Calculated properties

With HSE06, we obtain for the P_Si-Hᵢ complex in α-quartz SiO₂ (charge +1, spin 1/2, about C1 symmetry, nucleus: O with 1 P at 1.51 Å and 1 Si at 1.65 Å, 1.51 Å from the atom with the most spin) (remark: this charge is never the stable one) a smallest-magnitude principal value of the ¹⁷O hyperfine tensor of -39.2 MHz, a principal component of A(¹⁷O) with the second-largest magnitude of -40.8 MHz, a ¹⁷O principal hyperfine coupling constant (largest in magnitude) of -95.9 MHz and a core-polarization contribution to the ¹⁷O isotropic hyperfine coupling constant of 14.0 MHz.